Q: What does r2SCAN+rVV10 give for B2SO6 (R32)?
A: The formation energy is -1.92 eV per atom.